formula & space group & case & theory & remark & result \\
\hline
LaCeNi₅Cu₅ & Amm2, orthorhombic & - & SevenNet-0 (machine-learned potential) & - & arithmetic mean of the Voigt and Reuss shear moduli 38.53 GPa; E_Hill 104.6 GPa; largest normal-mode wavenumber at the simulation cell's Brillouin-zone center 282.2 1/cm; mixing energy relative to La₂Ni₅Cu₅ and Ce₂Ni₅Cu₅ in the Amm2 structure 1.061 meV atom⁻¹ \\
W₂MoReS₈ & - & two-dimensional crystal & PBE & - & work function φ 4.02 eV \\
Mg₅Zn₂O₇ & C2/m, monoclinic & (001) surface plane, 13.2 Å thick film & PBE+D3 & - & electron affinity (EA) 2.41 eV \\
TiPdZn₂ & P4/mmm, tetragonal & (110) surface plane, 4.2 Å thick film & PET-OMat-S (machine-learned potential) & - & surface formation energy 1.20 J m⁻² \\
IrO2 & P42/mnm & (001) surface, 7.9 Å film & PBE & doubtful: it includes the strain energy of another functional's geometry & surface formation energy 2.53 J m⁻² \\
ordered In₀.₇₅Ga₀.₂₅Sb & P4̄3m, cubic & - & PET-MAD-S 1.6 (machine-learned potential) & - & arithmetic mean of the Voigt and Reuss shear moduli 21.94 GPa; E_Hill 56.39 GPa; largest normal-mode wavenumber at the simulation cell's Brillouin-zone center 192.5 1/cm; mixing energy relative to InSb and GaSb in the F4̄3m structure 14.09 meV atom⁻¹; Poisson's ratio (Voigt–Reuss–Hill average) 0.285; calculated Vickers hardness (empirical relation) 3.313 GPa \\
Ba₂TiSnO₆ & Fm3̄m, cubic & - & PBEsol & - & ε(0) 30.9 \\
Cd & - & (111) film, about 13 Å thick, with Sn for the outermost Cd & PW91 & doubtful & D(E) averaged from about 0.2 eV below to about 0.2 eV above EF 0.431 states/eV per atom \\
BiSc3Se2Te3S & - & sheet & PBE & - & lattice parameter a 4.029 angstrom; unit-cell parameter b 7.094 angstrom; out-of-plane distance between the outermost atoms 6.931 angstrom \\
ordered Hf₀.₅Ti₀.₅N & P4/mmm, tetragonal & at a (001) biaxial strain of +2% & PBE & - & D(E) averaged from about 0.4 eV below to about 0.4 eV above EF 0.416 states/eV per atom \\
1T-SnSSe & - & two-dimensional crystal, N = 4 layers & HSE06@PBE & doubtful & ionisation energy 5.92 eV \\
In₂GaP₃ & I4̄m2, tetragonal & (100) surface plane, 4.1 Å thick film & HSE06@PBE & - & calculated minimum direct band gap 2.240 eV \\